First-principles data

Mg3ZnO4 (Cmmm), at 6 GPa
functional: r²SCAN
maximum distance from O to its first-shell neighbors: 2.111 Å
volume strain ε_V: -3.139 %

GaO (gallium monoxide) (Immm, orthorhombic), biaxially strained by +3% in the (001) plane
functional: GGA-PBEsol
maximum distance from O to its first-shell neighbors: 2.143 Å
out-of-plane strain normal to (001): -1.674 %